Calculated properties

Formula; Case; Functional; Remark; Result
monoclinic (P21/c) ZrO2 with Cd on 9.38% of the cation sites and compensating vacancies on 4.69% of the O sites; stress-free, one quasi-random Zr29Cd3O61 cell; HSE06 on r2SCAN+rVV10 geometries; "not checked against measurements; the polar phase is strongly distorted"; "shift of the highest occupied level from its position in the polar Pca2_1 phase, using anion alignment -0.08 eV; conduction band edge relative to that of the polar Pca21 phase, with levels aligned at the anions -0.32 eV"
a-SiC:H with 42 at.% H (modeled as Si40C44H60); reaction Si-Si + HCl → Si-Cl + H-Si of one molecule with one Si-Si bond, at one 2.39 Å bond picked as typical, with the attacked Si bonded to 2 C and 2 Si, and the leaving Si to 1 H, 2 C and 1 Si at angles of 98°, 116° and 116° to the bond; transition-state theory on r2SCAN+rVV10; "not checked against measurements; the glass is a bond-switching model; no tunnelling or back reaction"; log10 prefactor (s⁻¹, incl. ZPE term, 900 °C) 12.9